DFT results

Compound, System, Theory, Remark, Electric quadrupole coupling constant C_Q of the O-17 nucleus [MHz]
amorphous indium gallium zinc oxide with an atomic ratio of In:Ga:Zn = 5:1:6, "O atom (bonded to 1 In, 1 Ga and 2 Zn; 2.57 Å from the defect) at an O vacancy with one H 2.7 Å away (charge -1; as H on metal; the missing O was bonded to 2 In and 2 Zn; the metals nearest to the vacant site are In at 1.7 Å, Zn at 1.9 Å, In at 2.0 Å, Zn at 2.7 Å and Ga at 3.6 Å)", HSE06 on r2SCAN geometries, "such values missed their lab check; a learned potential made the glass; it may ionize in a larger cell; metals trap two of the electrons, and in HSE06 such forms are almost never as stable as charge +1", -3.99